1. AlGaNP in P1, No. 1: BEEF-vdW mixing energy relative to Al2NP and Ga2NP in the R3m structure -15.04 meV/atom